DFT results

Ag23 Li1 O32 P8 in I-4, tetragonal | r2SCANh | E_f: -1.3 eV/atom